Task: estimate the LDA result for hexagonal ordered Sn₀.₅Ge₀.₅ (0001) (space group P6̄m2, No. 187) (H-passivated thin film, t = 14.1 Å).
Answer: workfunction 4.4 eV

Q: What does PBE give for Al2TaNbO8 (space group Cm)?
A: The electron effective mass m* is 1.54 m₀.

Task: estimate the PBEsol result for tetragonal Cr₃MnGaAl (space group P4mm, No. 99).
Answer: C33 305.6 GPa, C44 121.5 GPa, ν_VRH 0.262, longitudinal acoustic velocity (polycrystalline average) 7.239 km s⁻¹, S-wave velocity of the polycrystalline material 4.112 km s⁻¹ and θD from elastic constants 594.7 K

Q: What does WC give for TaVC (space group P3m1) (remark: doubtful: it includes the strain energy of another functional's geometry)?
A: The ΔEf is -0.6 eV atom⁻¹.

Task: estimate the PBEsol result for MgCdB4H16 (space group Cmm2).
Answer: cell volume per atom 9 A^3/atom

Task: estimate the PBEsol result for rhombohedral ordered In₀.₅Al₀.₅As₀.₅Sb₀.₅ (112̄0) (space group R3m, No. 160) (d_slab = 8.8 Å) (remark: doubtful: it includes the strain energy of another functional's geometry).
Answer: surface energy per unit area 0.6 J m-2

Task: estimate the PBE result for orthorhombic RuCoCuAl₃ (010) (space group Amm2, No. 38) (d_slab = 6.2 Å).
Answer: magnetic moment 0.0 Bohr magnetons per atom

Task: estimate the rev-vdW-DF2 result for a 2D form of monoclinic As₂Se₃ (space group C2/m, No. 12) (layer number N = 1).
Answer: ionization energy 5.3 eV

Task: estimate the PBE result for rhombohedral Sn₄P₃ (101̄1) (space group R3̄m, No. 166) (d_slab = 3.5 Å) (remark: doubtful).
Answer: density of states N(E) averaged over approximately EF ± 0.2 eV 0.297 states/eV per atom

Task: estimate the PET-OMAD-S (machine-learned potential) result for tetragonal LaSbTe (space group P4/nmm, No. 129).
Answer: ΔEf -1.1 eV atom⁻¹

Task: estimate the MACE-MPA-0 (machine-learned potential) result for a neutral Si-on-Sn antisite in SiSn (space group P3m1) (36-atom cell, Si-rich).
Answer: ΔEf 0.2 eV

Q: What does PET-OMat-S (machine-learned potential) give for Al substituting for Zn in MgZnSiO4 (space group I212121) (1 in 4)?
A: The substitution energy is -1.4 eV.

Q: What does r²SCAN+rVV10 give for CsBiF6 (space group R-3) (remark: doubtful: it includes the strain energy of another functional's geometry)?
A: The ΔEf is -2.4 eV atom⁻¹.

Task: estimate the HSE06 result for tetragonal MgTaNbO₆ (101) (space group P4̄2₁m, No. 113) (d_slab = 8.4 Å).
Answer: ionization energy 8.9 eV

Q: What does r²SCAN give for monoclinic MgSnO₂ (010) (space group P2₁/m, No. 11) (d_slab = 7.0 Å)?
A: The theoretical bandgap is 2.1 eV.

Q: What does r²SCAN give for orthorhombic TaNbO₅ (space group Pmc2₁, No. 26)?
A: The electron effective mass m* is 0.78 m₀.

Task: estimate the LDA result for an O dopant on a N site (O_N) in triclinic In₄NPAs₂ (space group P1, No. 1) (1/4 substitution) (remark: doubtful: it includes the strain energy of another functional's geometry).
Answer: substitution energy -2.3 eV

Q: What does PBEsol give for a neutral Ga vacancy (V_Ga) (site 4 of 9) in triclinic YIn₂Ga₉N₁₂ (space group P1, No. 1) (supercell size: 24 atoms)?
A: The theoretical largest energy gap near the Fermi level is 0.289 eV and the theoretical HOMO-LUMO energy gap ΔEHL is 0.289 eV.

Task: estimate the PBE result for β-SrSi2 (space group I41/amd).
Answer: density of states N(E) averaged over approximately EF ± 0.2 eV 0.310 states/eV per atom

Q: What does PBEsol give for o-HfO₂ (space group Pca2₁, No. 29) (remark: doubtful: it includes the strain energy of another functional's geometry)?
A: The ΔEf is -3.7 eV atom⁻¹.
As measured, HfO2 (phase not stated) has a formation enthalpy of -271.5 kcal/mol (298 K).

Task: estimate the r²SCAN result for δ-TiH₂ (111) (space group Fm3̄m, No. 225) (d_slab = 12.8 Å).
Answer: density of states N(E) averaged over approximately EF ± 0.2 eV 0.625 states/eV per atom

Q: What does PBEsol give for a neutral N interstitial in Ge5SiN8 (space group I-4) (28-atom cell)?
A: The M_tot per cell is 1 Bohr magnetons and the max. atomic spin moment ms is 0.194 Bohr magnetons.

Q: What does PBEsol give for hcp Ni (0001) (space group P6₃/mmc, No. 194) (d_slab = 10.2 Å) (remark: doubtful)?
A: The magnetic moment is 0.6 Bohr magnetons per atom.

Q: What does r²SCAN give for orthorhombic PdNiGe (100) (space group Pmn2₁, No. 31) (d_slab = 5.8 Å)?
A: The density of states N(E) averaged over approximately EF ± 0.2 eV is 0.591 states/eV per atom.